Formula, Space group, System, observed, Theory, Remark, Result
cubic HfFe4Zr, F-43m, -1% uniaxial strain along [001], -, LDA, doubtful, "magnetocrystalline anisotropy (positive for an easy axis) -0.019 meV/atom; magnetocrystalline anisotropy per volume (positive for an easy axis) -0.231 MJ/m³; orbital moment of the most magnetic element 0.059 μB; energy relative to the unstrained cell 0.399 meV/atom; uniaxial stress, positive in tension -1.246 GPa"
tetragonal CrIr5As, P4/mmm, on the lattice of CrPt5As, -, PBEsol, doubtful, magnetocrystalline anisotropy (positive for an easy axis) -0.425 meV/atom
tetragonal MnCu5As, P4/mmm, -, -, PBEsol, doubtful, magnetocrystalline anisotropy (positive for an easy axis) -0.012 meV/atom
tetragonal Mn2Au3, I4/mmm, -, -, PBEsol, doubtful, magnetocrystalline anisotropy (positive for an easy axis) 0.041 meV/atom; magnetocrystalline anisotropy per volume (positive for an easy axis) 0.414 MJ/m³
tetragonal MnCu5Sb, P4/mmm, -, -, PBEsol, doubtful, magnetocrystalline anisotropy (positive for an easy axis) 0.013 meV/atom
VMnCoCu, Pmmm, -, -, LDA, doubtful, magnetocrystalline anisotropy (positive for an easy axis) -0.018 meV/atom; magnetocrystalline anisotropy per volume (positive for an easy axis) -0.270 MJ/m³; orbital moment of the most magnetic element 0.022 μB; Poisson's ratio (Hill average) 0.295; longitudinal speed of sound in a polycrystal 6.650 km/s; transverse speed of sound in a polycrystal 3.585 km/s
tetragonal CoPt, P4/nmm, -, "CoPt (L1_0): magnetic anisotropy constant 4.9 MJ/m³ (298 K, uniaxial constant Ku)", PBEsol, doubtful, magnetocrystalline anisotropy (positive for an easy axis) 0.510 meV/atom; magnetocrystalline anisotropy per volume (positive for an easy axis) 6.349 MJ/m³
Mn4Co3Pt, P4/mmm, -, -, PBEsol, doubtful, magnetocrystalline anisotropy (positive for an easy axis) 0.213 meV/atom; magnetocrystalline anisotropy per volume (positive for an easy axis) 2.851 MJ/m³